DFT results

silicon-doped Hf$_{0.5}$Zr$_{0.5}$O$_2$ in the polar Pca2_1 phase, Si on 6.25% of cation sites, (001) film at -2% biaxial strain, one quasi-random Hf15Zr15Si2O64 cell, uniform polarization reversal with the polar and spacer layers swapping roles | LDA (remark: the same calculation in r2SCAN+rVV10 missed its lab check; real films switch at far lower fields) | intrinsic coercive field from the path's steepest slope (forward) 9.0 MV/cm | intrinsic coercive field from the path's steepest slope (backward) 9.0 MV/cm
Lu-doped wurtzite AlN with Lu on 33.3% of cation sites, stress-free, one quasi-random Al32Lu16N48 cell, uniform polarization reversal through the layered hexagonal structure | r2SCAN+rVV10 (remark: this method missed its lab check; real films switch at far lower fields) | intrinsic coercive field from the path's steepest slope (forward) 19.4 MV/cm | intrinsic coercive field from the path's steepest slope (backward) 19.4 MV/cm
polar orthorhombic (Pca21) HfO$_2$ with Mg on 3.12% of the cation sites and compensating vacancies on 1.56% of the O sites, (111) film at +3% biaxial strain, one quasi-random Hf31MgO63 cell, uniform polarization reversal through the tetragonal structure | r2SCAN+rVV10 (remark: this method missed its lab check; the tetragonal structure is no minimum here, so the path may pass by others; real films switch at far lower fields) | intrinsic coercive field from the path's steepest slope (forward) 9.8 MV/cm | intrinsic coercive field from the path's steepest slope (backward) 10.6 MV/cm
Lu-doped wurtzite AlN with Lu on 33.3% of cation sites, (0001) film at +1% biaxial strain, one quasi-random Al32Lu16N48 cell, uniform polarization reversal through the layered hexagonal structure | LDA (remark: the same calculation in r2SCAN+rVV10 missed its lab check; real films switch at far lower fields) | intrinsic coercive field from the path's steepest slope (forward) 21.5 MV/cm | intrinsic coercive field from the path's steepest slope (backward) 21.5 MV/cm
polar orthorhombic (Pca21) Hf$_{0.5}$Zr$_{0.5}$O$_2$ with La on 6.25% of the cation sites and compensating vacancies on 1.56% of the O sites, (111) film at -1% biaxial strain, one quasi-random Hf15Zr15La2O63 cell, uniform polarization reversal with the polar and spacer layers swapping roles | LDA (remark: the same calculation in r2SCAN+rVV10 missed its lab check; real films switch at far lower fields) | intrinsic coercive field from the path's steepest slope (forward) 7.5 MV/cm | intrinsic coercive field from the path's steepest slope (backward) 4.6 MV/cm
polar orthorhombic (Pca21) HfO2, (001) film at 0% biaxial strain, uniform polarization reversal through the tetragonal structure | PBEsol (remark: the same calculation in r2SCAN+rVV10 missed its lab check; real films switch at far lower fields) | intrinsic coercive field from the path's steepest slope (forward) 17.8 MV/cm | intrinsic coercive field from the path's steepest slope (backward) 17.8 MV/cm
polar Pca2₁ ZrO$_2$ with cation-site fractions of 3.12% Ca and 3.12% Mo, stress-free, one quasi-random Zr30CaMoO64 cell, uniform polarization reversal with oxygen crossing the cation planes, through Pbcm | LDA (remark: the same calculation in r2SCAN+rVV10 missed its lab check; real films switch at far lower fields) | intrinsic coercive field from the path's steepest slope (forward) 14.9 MV/cm | intrinsic coercive field from the path's steepest slope (backward) 15.6 MV/cm
germanium-doped Hf$_{0.5}$Zr$_{0.5}$O$_2$ in the polar Pca2_1 phase, Ge on 6.25% of cation sites, (111) film at +2% biaxial strain, one quasi-random Hf15Zr15Ge2O64 cell, uniform polarization reversal with the polar and spacer layers swapping roles | r2SCAN+rVV10 (remark: this method missed its lab check; another path to the same state is lower; real films switch at far lower fields) | intrinsic coercive field from the path's steepest slope (forward) 8.3 MV/cm | intrinsic coercive field from the path's steepest slope (backward) 8.4 MV/cm
polar orthorhombic (Pca21) Hf0.5Zr0.5O2, (001) film at +3% biaxial strain, one quasi-random Hf16Zr16O64 cell, uniform polarization reversal with the polar and spacer layers swapping roles | r2SCAN+rVV10 (remark: this method missed its lab check; the path passes a structure below both polar states; real films switch at far lower fields) | intrinsic coercive field from the path's steepest slope (forward) 29.3 MV/cm | intrinsic coercive field from the path's steepest slope (backward) 31.7 MV/cm
polar orthorhombic (Pca21) Hf$_{0.5}$Zr$_{0.5}$O$_2$ with Ca on 3.12% of the cation sites and compensating vacancies on 1.56% of the O sites, (111) film at -2% biaxial strain, one quasi-random Zr16Hf15CaO63 cell, uniform polarization reversal with the polar and spacer layers swapping roles | LDA (remark: the same calculation in r2SCAN+rVV10 missed its lab check; real films switch at far lower fields) | intrinsic coercive field from the path's steepest slope (forward) 7.9 MV/cm | intrinsic coercive field from the path's steepest slope (backward) 5.6 MV/cm
Sc-doped wurtzite GaN with Sc on 29.2% of cation sites, stress-free, one quasi-random Ga34Sc14N48 cell, uniform polarization reversal through the layered hexagonal structure | r2SCAN+rVV10 (remark: this method missed its lab check; real films switch at far lower fields) | intrinsic coercive field from the path's steepest slope (forward) 23.0 MV/cm | intrinsic coercive field from the path's steepest slope (backward) 22.9 MV/cm
wz-GaN:Zn,Zr with 16.7% Zn and 16.7% Zr as percentages of all cation sites, stress-free, one quasi-random Ga32Zn8Zr8N48 cell, uniform polarization reversal through the layered hexagonal structure | r2SCAN (remark: the same calculation in r2SCAN+rVV10 missed its lab check; real films switch at far lower fields) | intrinsic coercive field from the path's steepest slope (forward) 24.1 MV/cm | intrinsic coercive field from the path's steepest slope (backward) 24.6 MV/cm
Ga$_{0.75}$Sc$_{0.25}$N in the wurtzite structure with 2.08% of its cations and 2.08% of its nitrogen atoms removed to form compensating vacancies, stress-free, one quasi-random Ga35Sc12N47 cell, uniform polarization reversal through the layered hexagonal structure | r2SCAN (remark: the same calculation in r2SCAN+rVV10 missed its lab check; real films switch at far lower fields) | intrinsic coercive field from the path's steepest slope (forward) 28.0 MV/cm | intrinsic coercive field from the path's steepest slope (backward) 25.7 MV/cm
wurtzite polymorph of AlN, (0001) film at +3% biaxial strain, uniform polarization reversal through the layered hexagonal structure | PBEsol (remark: the same calculation in r2SCAN+rVV10 missed its lab check; real films switch at far lower fields) | intrinsic coercive field from the path's steepest slope (forward) 21.5 MV/cm | intrinsic coercive field from the path's steepest slope (backward) 21.6 MV/cm
polar Pca2₁ ZrO$_2$ with cation-site fractions of 6.25% Y and 6.25% Ta, (001) film at 0% biaxial strain, one quasi-random Zr28Y2Ta2O64 cell, uniform polarization reversal with oxygen crossing the cation planes, through Pbcm | PBEsol (remark: the same calculation in r2SCAN+rVV10 missed its lab check; real films switch at far lower fields) | intrinsic coercive field from the path's steepest slope (forward) 14.9 MV/cm | intrinsic coercive field from the path's steepest slope (backward) 15.1 MV/cm
polar orthorhombic (Pca21) ZrO2 with Ti on 6.25% of the cation sites, (111) film at -2% biaxial strain, one quasi-random Zr30Ti2O64 cell, uniform polarization reversal through the tetragonal structure | PBEsol (remark: the same calculation in r2SCAN+rVV10 missed its lab check; real films switch at far lower fields) | intrinsic coercive field from the path's steepest slope (forward) 8.4 MV/cm | intrinsic coercive field from the path's steepest slope (backward) 7.7 MV/cm
polar orthorhombic (Pca21) Hf$_{0.5}$Zr$_{0.5}$O$_2$ with Mg on 3.12% of the cation sites and compensating vacancies on 1.56% of the O sites, (111) film at +2% biaxial strain, one quasi-random Zr16Hf15MgO63 cell, uniform polarization reversal with oxygen crossing the cation planes, through Pbcm | PBEsol (remark: the same calculation in r2SCAN+rVV10 missed its lab check; real films switch at far lower fields) | intrinsic coercive field from the path's steepest slope (forward) 17.2 MV/cm | intrinsic coercive field from the path's steepest slope (backward) 16.4 MV/cm
polar orthorhombic (Pca21) HfO2 with Y on 6.25% of the cation sites and Ta on 6.25% of the cation sites, stress-free, one quasi-random Hf28Y2Ta2O64 cell, uniform polarization reversal with oxygen crossing the cation planes, through Pbcm | PBEsol (remark: the same calculation in r2SCAN+rVV10 missed its lab check; real films switch at far lower fields) | intrinsic coercive field from the path's steepest slope (forward) 18.3 MV/cm | intrinsic coercive field from the path's steepest slope (backward) 18.3 MV/cm
La,Al-codoped polar orthorhombic (Pca2_1) HfO$_2$ with La on 6.25% and Al on 6.25% of the cation sites and compensating vacancies on 3.12% of the O sites, stress-free, one quasi-random Hf28La2Al2O62 cell, uniform polarization reversal with the polar and spacer layers swapping roles | LDA (remark: the same calculation in r2SCAN+rVV10 missed its lab check; the polar phase is strongly distorted; includes an atom's hop to another site; real films switch at far lower fields) | intrinsic coercive field from the path's steepest slope (forward) 7.4 MV/cm | intrinsic coercive field from the path's steepest slope (backward) 6.7 MV/cm
Mg-doped wurtzite ZnO with Mg on 16.7% of cation sites, (0001) film at +3% biaxial strain, one quasi-random Zn40Mg8O48 cell, uniform polarization reversal through the layered hexagonal structure | LDA (remark: the same calculation in r2SCAN+rVV10 missed its lab check; real films switch at far lower fields) | intrinsic coercive field from the path's steepest slope (forward) 13.4 MV/cm | intrinsic coercive field from the path's steepest slope (backward) 13.4 MV/cm
polar orthorhombic (Pca21) Hf$_{0.5}$Zr$_{0.5}$O$_2$ with Y on 6.25% of the cation sites and compensating vacancies on 1.56% of the O sites, stress-free, one quasi-random Hf15Zr15Y2O63 cell, uniform polarization reversal through the tetragonal structure | r2SCAN (remark: the same calculation in r2SCAN+rVV10 missed its lab check; real films switch at far lower fields) | intrinsic coercive field from the path's steepest slope (forward) 11.3 MV/cm | intrinsic coercive field from the path's steepest slope (backward) 8.4 MV/cm
polar orthorhombic (Pca21) Hf$_{0.5}$Zr$_{0.5}$O$_2$ with Al on 6.25% of the cation sites and compensating vacancies on 1.56% of the O sites, (001) film at -3% biaxial strain, one quasi-random Hf15Zr15Al2O63 cell, uniform polarization reversal with oxygen crossing the cation planes, through Pbcm | r2SCAN (remark: the same calculation in r2SCAN+rVV10 missed its lab check; real films switch at far lower fields) | intrinsic coercive field from the path's steepest slope (forward) 16.3 MV/cm | intrinsic coercive field from the path's steepest slope (backward) 12.0 MV/cm
La,Al-codoped polar orthorhombic (Pca2_1) Hf$_{0.5}$Zr$_{0.5}$O$_2$ with La on 3.12% and Al on 3.12% of the cation sites and compensating vacancies on 1.56% of the O sites, stress-free, one quasi-random Hf15Zr15LaAlO63 cell, uniform polarization reversal through the tetragonal structure | r2SCAN (remark: the same calculation in r2SCAN+rVV10 missed its lab check; the tetragonal structure is distorted; real films switch at far lower fields) | intrinsic coercive field from the path's steepest slope (forward) 16.9 MV/cm | intrinsic coercive field from the path's steepest slope (backward) 8.7 MV/cm
titanium-doped Hf$_{0.5}$Zr$_{0.5}$O$_2$ in the polar Pca2_1 phase, Ti on 6.25% of cation sites, (111) film at -2% biaxial strain, one quasi-random Hf15Zr15Ti2O64 cell, uniform polarization reversal with oxygen crossing the cation planes, through Pbcm | r2SCAN+rVV10 (remark: this method missed its lab check; real films switch at far lower fields) | intrinsic coercive field from the path's steepest slope (forward) 14.0 MV/cm | intrinsic coercive field from the path's steepest slope (backward) 13.8 MV/cm
polar Pca2₁ HfO$_2$ with cation-site fractions of 12.5% Lu and 12.5% Ta, stress-free, one quasi-random Hf24Lu4Ta4O64 cell, uniform polarization reversal through the tetragonal structure | LDA (remark: the same calculation in r2SCAN+rVV10 missed its lab check; real films switch at far lower fields) | intrinsic coercive field from the path's steepest slope (forward) 16.1 MV/cm | intrinsic coercive field from the path's steepest slope (backward) 17.1 MV/cm
wz-AlN:Mg,Ta with 33.3% Mg and 16.7% Ta as percentages of all cation sites, stress-free, one quasi-random Al24Mg16Ta8N48 cell, uniform polarization reversal through the layered hexagonal structure | r2SCAN (remark: the same calculation in r2SCAN+rVV10 missed its lab check; real films switch at far lower fields) | intrinsic coercive field from the path's steepest slope (forward) 5.7 MV/cm | intrinsic coercive field from the path's steepest slope (backward) 7.2 MV/cm
wz-AlN:Mg,Ti with 8.33% Mg and 8.33% Ti as percentages of all cation sites, stress-free, one quasi-random Al40Mg4Ti4N48 cell, uniform polarization reversal through the layered hexagonal structure | PBEsol (remark: the same calculation in r2SCAN+rVV10 missed its lab check; real films switch at far lower fields) | intrinsic coercive field from the path's steepest slope (forward) 18.3 MV/cm | intrinsic coercive field from the path's steepest slope (backward) 17.2 MV/cm
ferroelectric orthorhombic (Pca2_1) HfO$_2$ with 6.25% uncompensated oxygen vacancies (per O site), stress-free, Hf32O60 cell, uniform polarization reversal with the polar and spacer layers swapping roles | PBEsol (remark: the same calculation in r2SCAN+rVV10 missed its lab check; real films switch at far lower fields) | intrinsic coercive field from the path's steepest slope (forward) 17.4 MV/cm | intrinsic coercive field from the path's steepest slope (backward) 11.8 MV/cm
polar orthorhombic (Pca21) HfO2 with V on 12.5% of the cation sites and compensating vacancies on 3.12% of the cation sites, stress-free, one quasi-random Hf27V4O64 cell, uniform polarization reversal with the polar and spacer layers swapping roles | r2SCAN (remark: the same calculation in r2SCAN+rVV10 missed its lab check; real films switch at far lower fields) | intrinsic coercive field from the path's steepest slope (forward) 8.9 MV/cm | intrinsic coercive field from the path's steepest slope (backward) 7.4 MV/cm
polar orthorhombic (Pca21) Hf$_{0.5}$Zr$_{0.5}$O$_2$ with Cr on 6.25% of the cation sites and compensating vacancies on 1.56% of the O sites, stress-free, one quasi-random Hf15Zr15Cr2O63 cell, uniform polarization reversal with the polar and spacer layers swapping roles | r2SCAN (remark: the same calculation in r2SCAN+rVV10 missed its lab check; another path to the same state is lower; real films switch at far lower fields) | intrinsic coercive field from the path's steepest slope (forward) 12.1 MV/cm | intrinsic coercive field from the path's steepest slope (backward) 8.7 MV/cm
polar orthorhombic (Pca21) ZrO2 with Gd on 6.25% of the cation sites and Nb on 6.25% of the cation sites, stress-free, one quasi-random Zr28Gd2Nb2O64 cell, uniform polarization reversal with the polar and spacer layers swapping roles | r2SCAN (remark: the same calculation in r2SCAN+rVV10 missed its lab check; real films switch at far lower fields) | intrinsic coercive field from the path's steepest slope (forward) 7.0 MV/cm | intrinsic coercive field from the path's steepest slope (backward) 8.6 MV/cm
La-doped wurtzite Al$_{0.83}$Sc$_{0.17}$N with La on 8.33% of cation sites, stress-free, one quasi-random Al36Sc8La4N48 cell, uniform polarization reversal through the layered hexagonal structure | LDA (remark: the same calculation in r2SCAN+rVV10 missed its lab check; real films switch at far lower fields) | intrinsic coercive field from the path's steepest slope (forward) 19.7 MV/cm | intrinsic coercive field from the path's steepest slope (backward) 21.7 MV/cm